DFT results

formula; space group; functional; volumetric mass density [g cm⁻³]; mean NN distance [Å]; cell parameter a [Å]; cell parameter along the c axis [Å]; S–neighbour distance averaged over the 4 closest atoms [Å]; Se–neighbour distance averaged over the 4 closest atoms [Å]
ordered CoSe1.25S0.75; R3; r²SCAN; 6.613; 2.332; 8.042; 9.776; 2.336; 2.398